- N occupying the oxygen site in amorphous 5:1:3 In-Ga-Zn oxide, nearest neighbors of the original O atom: Ga (1.92 Å), Zn (2.14 Å), In (2.26 Å), In (2.28 Å): r2SCAN meta-GGA (remark: a learned potential made the glass; not checked against measurements, and a related check on crystals missed; one site in one model) (+1/-1) CTL above the VBM 0.48 eV
- bare TiN(100), reaction TiCl4 → TiCl3* + Cl* at a full inhibitor layer of acetic acid (bound by AcOH → C2H3O2* + ½ H2; 5.6 per nm²), less one molecule per cell,, 1.78 nm² cell: r2SCAN+rVV10 (remark: not checked against measurements) energy change of reaction from isolated reactants to adsorbed products -1.59 eV
- ZrO2(-111) (monoclinic, clean surface), surface O atom (bonded to 2 Zr, and to Si of the adsorbate; 0.1 Å above the adsorbate-free surface's top heavy atom) beside reacted SiMe3Cl (split into C3H9Si (on O) and Cl (on Zr)), adsorbed at a surface density of 0.75 × 10¹⁴ per cm²: r2SCAN on r2SCAN+rVV10 geometries (remark: other products may be lower) O Bader charge (ground state) -1.50 e, Bader charge of O with the core hole (hole charge included) -0.89 e
- silicon–lanthanum neutral-atom pair in isolation, lowest state found, E(AB) − E(A) − E(B): scalar-relativistic Hartree-Fock (remark: not checked against measurements) energy relative to the separated atoms at R = 1.2 Å 75.27 eV, energy relative to the separated atoms at R = 1.3 Å 51.37 eV, energy relative to the separated atoms at R = 1.4 Å 34.47 eV, energy relative to the separated atoms at R = 1.5 Å 22.87 eV, energy relative to the separated atoms at R = 1.6 Å 15.07 eV, energy relative to the separated atoms at R = 1.8 Å 6.260 eV
- bare Ru(0001) versus amorphous SiO2 with 4.1 OH per nm², initial uptake of bis(ethylcyclopentadienyl)ruthenium after the inhibitor bis(dimethylamino)dimethylsilane (100 Pa; a full layer wherever it stays), precursor at 10 Pa: transition-state theory on optB88-vdW//r2SCAN+rVV10 (no better than guessing on published processes) (remark: r2SCAN+rVV10 missed its lab check on sticking probabilities; first steps on ideal surfaces, not a film's selectivity; one patch of a glass that a learned potential made; the slab has a lower form; this approach missed its lab check on selectivity; uptake on Ru(0001) is rough; uptake on SiO2 may be too high) log10 of the Ru(0001)/SiO2 uptake rate ratio at 150 °C 27.3, log10 of the Ru(0001)/SiO2 uptake rate ratio at 250 °C 22.4, log10 of the Ru(0001)/SiO2 uptake rate ratio at 350 °C 19.1
- gas-phase DEA reaction GeClI + e⁻ → GeI + Cl⁻: ωB97M-V//ωB97X-D3(BJ) (remark: not checked against measurements) thermodynamic threshold energy at 0 K 0.35 eV
- a Si dangling bond (backed by two N and one O) near the interface of Si2N2O on Si(001), 3.5 Å into the amorphous Si2N2O from interface 1, total charge 0, reaction: Si• + HCl → Si-Cl + H: HISS (remark: one path at one site in one model; an end point may not be fully relaxed; more than one step, with one saddle converged; the path dips below its start; not checked against measurements) E_a (forward) 0.27 eV
- clean W(110) surface, reaction Hf(OtBu)4 → Hf(OtBu)3* + OtBu* (Hf(OtBu)4 = tetrakis(tert-butoxo)hafnium) at a full inhibitor layer of pyridine (bound by pyridine → C5H4N* + ½ H2; 4.7 per nm²), less one molecule per cell,, 1.48 nm² supercell, gas pressure 10 Pa: transition-state theory on rev-vdW-DF2//r2SCAN+rVV10 (remark: not checked against measurements; from a constrained structure, not a true saddle; the final products' energy is unknown; the inhibitors move aside, over an unknown barrier; with estimated vibrations) lg(r_net / s⁻¹) per site, competing pathways excluded, T = 150 °C -37.3, lg(r_net / s⁻¹) per site, competing pathways excluded, T = 250 °C -31.6, lg(r_net / s⁻¹) per site, competing pathways excluded, T = 350 °C -27.6
- hexafluorobutadiene adsorbed on hydroxylated monoclinic HfO2(-111), with 2.3 terminal OH, 2.3 bridging OH and 2.3 H2O per nm², coverage 0.76 per nm², reacted: split into F (on Hf) and C4F5 (on O), 1 C-F bond opened: RPBE-D3//r2SCAN+rVV10 (remark: not checked against measurements; other products may be lower) reaction energy for chemisorption from the gas, with reaction at the surface (negative = exothermic) -2.02 eV
- CH3OH* dissociation into CH3* + OH* on the nitrogen-terminated (10-11) surface of ε-TaN: r2SCAN+rVV10//rev-vdW-DF2 (remark: not checked against measurements) Δ_rE for separately adsorbed species -2.34 eV
- Ir on Al(111) in pseudomorphic registry: rev-vdW-DF2 (remark: the same calculation in r2SCAN+rVV10 missed its lab check on wetting) per-atom energy of deposited monolayer 1 relative to the unstrained bulk metal (negative if the film wets the substrate) -0.23 eV, per-atom energy of added monolayer 2 with the unstrained bulk metal as zero 0.71 eV, per-atom energy of added monolayer 3 with the unstrained bulk metal as zero 0.04 eV, difference in surface energy between the 1 ML-covered and clean substrate, film atoms referenced to the bulk metal -0.51 J/m², cohesive energy per atom of the first monolayer on the substrate, including film–substrate bonding, vs. free atoms (positive = bound) 7.93 eV, overlayer-to-subsurface energy difference per atom, E_sub − E_surf, for the first ML capped by one substrate layer -0.90 eV
- clean Mo(110) surface, reaction Mo(NtBu)2(NMe2)2 → Mo(NtBu)2(NMe2)* + NMe2* (Mo(NtBu)2(NMe2)2 = bis(tert-butylimido)bis(dimethylamido)molybdenum) at a full inhibitor layer of ethanol (bound by EtOH → C2H5O* + ½ H2; 5.9 per nm²), 1.54 nm² supercell, gas pressure 10 Pa: transition-state theory on r2SCAN+rVV10 (remark: not checked against measurements; a product has no bond to the surface, and might desorb; an unconfirmed saddle; its electronic state is in doubt; the inhibitors move aside, over an unknown barrier; with estimated vibrations) lg(r_net / s⁻¹) per site, competing pathways excluded, T = 150 °C -33.2, lg(r_net / s⁻¹) per site, competing pathways excluded, T = 250 °C -28.3, lg(r_net / s⁻¹) per site, competing pathways excluded, T = 350 °C -25.1
- Sn(iPr)(NMe2)3 adsorbed on α-cristobalite SiO2(101) with 4.9 single silanols per nm², coverage 0.61 per nm², intact: r2SCAN+rVV10 (remark: at best metastable, as a reacted form is lower in r2SCAN+rVV10) shortest H-bond distance r(H···N), surface O-H donor 1.43 angstrom, largest-magnitude change in Sn-N bond length on adsorption (signed) 0.066 angstrom, largest-magnitude change in C-N bond length on adsorption (signed) 0.023 angstrom
- low-density a-InGaZnO4 model with ρ = 5.53 g·cm⁻³, O atom (bonded to 1 Ga and 2 Zn; 3.80 Å from the defect) at interstitial H (charge -1; as a hydroxyl; nearest metals In at 2.5 Å, Ga at 2.5 Å, Ga at 2.6 Å, Zn at 2.6 Å and In at 3.1 Å): r2SCAN meta-GGA (remark: not checked against measurements; a learned potential made the glass; metals trap two of the electrons, and in HSE06 such forms are almost never as stable as charge +1; includes a lasting rearrangement of the glass; without the cell's charged background, about 0.2 eV higher per unit of positive charge; with the core hole its sign may differ) initial-state oxygen 1s core-electron binding energy minus its mean value in the film without defects -0.01 eV, ΔE_B(O 1s, initial state) with respect to the same site in the defect-free cell 0.11 eV
- clean Si(001)-(2×1) apart from the reaction site, reaction Al(CH3)2* → AlCH3* + CH3* (decomposition of an adsorbed fragment; the group's CH3 moves to a surface Si atom that is three or more bonds from its site, and its Al atom bonds to a surface Si atom that is two bonds from its site) at the two atoms of one dimer (Si-Al(CH3)2 and Si-CH3), A = 2.36 nm² per surface cell: RPBE//r2SCAN+rVV10 (remark: not checked against measurements; a state with two lone dangling bonds may have a lower, spin-polarized form; the surface rearranged as it relaxed) energy of reaction -0.72 eV
- SiH2I2 adsorbed on the Si-terminated Mo3Si(110) surface: r2SCAN+rVV10//rev-vdW-DF2 (remark: the same calculation in rev-vdW-DF2 missed its lab check on binding energies; some starts fell apart, so it may be short-lived) G_ads (harmonic), 10 Pa, 200 °C -0.64 eV, G_ads (harmonic), 10 Pa, 300 °C -0.36 eV, G_ads (harmonic), 10 Pa, 400 °C -0.09 eV